Calculated properties

crystal & case & method & remark & initial-state O 1s binding-energy shift (relative to its element's mean in the defect-free film) [eV] & initial-state O 1s binding-energy shift (relative to the same atom without the defect) [eV] \\
\hline
InGaZnO₄ (amorphous, quench rate = 3 K/ps) & O atom (bonded to 2 Ga and 1 Zn; 3.12 Å from the defect) at an O vacancy (charge 0; the missing O was bonded to 3 In and 1 Zn; nearest metals Zn at 1.7 Å, In at 1.8 Å, In at 2.6 Å, In at 3.1 Å and In at 3.3 Å) & r2SCAN meta-GGA & not checked against measurements; a learned potential made the glass; with the core hole its sign may differ & 0.04 & 0.01 \\